Crystal & Symmetry & Functional & Result \\
\hline
rhombohedral Ca3YSc3Te8 & R-3m, No. 166 & r2SCAN+rVV10 & interband contribution to ε2 at 0.5 eV 4.1; interband contribution to ε2 at 0.75 eV 0.64; interband contribution to ε2 at 1 eV 0.33; interband contribution to ε2 at 1.25 eV 0.39; interband contribution to ε2 at 1.5 eV 1.2; interband contribution to ε2 at 2 eV 2.4 \\
trigonal Zr3TiSb2P2 & P3m1, No. 156 & r²SCAN & interband contribution to ε2 at 0.5 eV 57; interband contribution to ε2 at 0.75 eV 42; interband contribution to ε2 at 1 eV 34; interband contribution to ε2 at 1.25 eV 27; interband contribution to ε2 at 1.5 eV 21; interband contribution to ε2 at 2 eV 17 \\
V6MoFe & Cmmm & r²SCAN & interband contribution to ε2 at 3 eV 23; interband contribution to ε2 at 5 eV 10 \\
tetragonal Mg2PtGa8 & P4/mmm, No. 123 & r²SCAN & interband contribution to ε2 at 3 eV 13; interband contribution to ε2 at 5 eV 3.5 \\
SrCu3In3 & Pmmn & r²SCAN & interband contribution to ε2 at 3 eV 11; interband contribution to ε2 at 5 eV 4.4 \\
Sc2ZnB6 & Pbam & r²SCAN & interband contribution to ε2 at 3 eV 11; interband contribution to ε2 at 5 eV 8.3 \\
orthorhombic IrPtGe2 & Pmc2_1, No. 26 & r²SCAN & interband contribution to ε2 at 0.5 eV 7.8; interband contribution to ε2 at 0.75 eV 11; interband contribution to ε2 at 1 eV 14; interband contribution to ε2 at 1.25 eV 16; interband contribution to ε2 at 1.5 eV 19; interband contribution to ε2 at 2 eV 18 \\
Ti4Mo3Ir & Pmmm & r²SCAN & interband contribution to ε2 at 3 eV 19; interband contribution to ε2 at 5 eV 13 \\
orthorhombic Ag2Au & Cmcm, No. 63 & r²SCAN & interband contribution to ε2 at 0.5 eV 103; interband contribution to ε2 at 0.75 eV 31; interband contribution to ε2 at 1 eV 12; interband contribution to ε2 at 1.25 eV 6.3; interband contribution to ε2 at 1.5 eV 4.4; interband contribution to ε2 at 2 eV 3.0 \\
hexagonal GdRh5 & P6/mmm, No. 191 & r²SCAN & interband contribution to ε2 at 3 eV 15; interband contribution to ε2 at 5 eV 7.2 \\
trigonal Y3AgGa2 & P-3m1, No. 164 & r²SCAN & interband contribution to ε2 at 0.5 eV 56; interband contribution to ε2 at 0.75 eV 23; interband contribution to ε2 at 1 eV 16; interband contribution to ε2 at 1.25 eV 21; interband contribution to ε2 at 1.5 eV 27; interband contribution to ε2 at 2 eV 22 \\
orthorhombic Ti2NbMo3 & Cmmm, No. 65 & r²SCAN & interband contribution to ε2 at 3 eV 19; interband contribution to ε2 at 5 eV 15 \\
tetragonal Pt9GaSn2 & P4/mmm, No. 123 & r²SCAN & interband contribution to ε2 at 0.5 eV 14; interband contribution to ε2 at 0.75 eV 16; interband contribution to ε2 at 1 eV 22; interband contribution to ε2 at 1.25 eV 31; interband contribution to ε2 at 1.5 eV 32; interband contribution to ε2 at 2 eV 46 \\
orthorhombic Y3Pt2Au & Cmmm, No. 65 & r²SCAN & interband contribution to ε2 at 3 eV 6.3; interband contribution to ε2 at 5 eV 12 \\
orthorhombic SrYCu2 & Amm2, No. 38 & r²SCAN & interband contribution to ε2 at 0.5 eV 62; interband contribution to ε2 at 0.75 eV 78; interband contribution to ε2 at 1 eV 37; interband contribution to ε2 at 1.25 eV 23; interband contribution to ε2 at 1.5 eV 21; interband contribution to ε2 at 2 eV 8.5 \\
orthorhombic MgPd6Au5 & Cmmm, No. 65 & r²SCAN & interband contribution to ε2 at 3 eV 9.8; interband contribution to ε2 at 5 eV 4.6 \\
orthorhombic ScZr3Ru4 & Pmmm, No. 47 & r²SCAN & interband contribution to ε2 at 3 eV 20; interband contribution to ε2 at 5 eV 13 \\
orthorhombic YbMgPd & Pnma, No. 62 & r²SCAN & interband contribution to ε2 at 0.5 eV 112; interband contribution to ε2 at 0.75 eV 59; interband contribution to ε2 at 1 eV 38; interband contribution to ε2 at 1.25 eV 31; interband contribution to ε2 at 1.5 eV 25; interband contribution to ε2 at 2 eV 15 \\
rhombohedral Zr2CTe & R3m, No. 160 & r²SCAN & interband contribution to ε2 at 3 eV 12; interband contribution to ε2 at 5 eV 11 \\
orthorhombic BaNiSi2 & Pmmn, No. 59 & r²SCAN & interband contribution to ε2 at 3 eV 11; interband contribution to ε2 at 5 eV 7.9 \\
monoclinic Ba2InGa3 & Cm, No. 8 & r²SCAN & interband contribution to ε2 at 0.5 eV 28; interband contribution to ε2 at 0.75 eV 22; interband contribution to ε2 at 1 eV 19; interband contribution to ε2 at 1.25 eV 28; interband contribution to ε2 at 1.5 eV 32; interband contribution to ε2 at 2 eV 31 \\
trigonal NiAgBi2 & P-3m1, No. 164 & r²SCAN & interband contribution to ε2 at 3 eV 15; interband contribution to ε2 at 5 eV 5.3 \\
orthorhombic Nb2VRu3 & Pmma, No. 51 & r²SCAN & interband contribution to ε2 at 0.5 eV 76; interband contribution to ε2 at 0.75 eV 64; interband contribution to ε2 at 1 eV 47; interband contribution to ε2 at 1.25 eV 43; interband contribution to ε2 at 1.5 eV 41; interband contribution to ε2 at 2 eV 38 \\
hexagonal HfPtAl & P-62m, No. 189 & r²SCAN & interband contribution to ε2 at 3 eV 15; interband contribution to ε2 at 5 eV 9.3 \\
hexagonal Nb4InGaB2 & P-6m2, No. 187 & r²SCAN & interband contribution to ε2 at 3 eV 20; interband contribution to ε2 at 5 eV 13 \\
orthorhombic Nb4AuC2 & Cmcm, No. 63 & r²SCAN & interband contribution to ε2 at 3 eV 16; interband contribution to ε2 at 5 eV 12 \\
monoclinic BiNi2Te3 & C2/m, No. 12 & r2SCAN+rVV10 & interband contribution to ε2 at 0.5 eV 76; interband contribution to ε2 at 0.75 eV 50; interband contribution to ε2 at 1 eV 40; interband contribution to ε2 at 1.25 eV 32; interband contribution to ε2 at 1.5 eV 29; interband contribution to ε2 at 2 eV 22 \\
LaIr2Ge & I41/amd & r²SCAN & interband contribution to ε2 at 3 eV 15; interband contribution to ε2 at 5 eV 9.5 \\
tetragonal VFeRhIr & I-4m2, No. 119 & r²SCAN & interband contribution to ε2 at 0.5 eV 48; interband contribution to ε2 at 0.75 eV 53; interband contribution to ε2 at 1 eV 48; interband contribution to ε2 at 1.25 eV 42; interband contribution to ε2 at 1.5 eV 48; interband contribution to ε2 at 2 eV 40 \\
orthorhombic CuZn5 & Amm2, No. 38 & r²SCAN & interband contribution to ε2 at 3 eV 18; interband contribution to ε2 at 5 eV 3.5 \\
monoclinic Pd7Te3 & C2/m, No. 12 & r²SCAN & interband contribution to ε2 at 0.5 eV 74; interband contribution to ε2 at 0.75 eV 56; interband contribution to ε2 at 1 eV 41; interband contribution to ε2 at 1.25 eV 33; interband contribution to ε2 at 1.5 eV 24; interband contribution to ε2 at 2 eV 18 \\
orthorhombic LaNi2Cu10 & Fmmm, No. 69 & r²SCAN & interband contribution to ε2 at 3 eV 13; interband contribution to ε2 at 5 eV 5.9 \\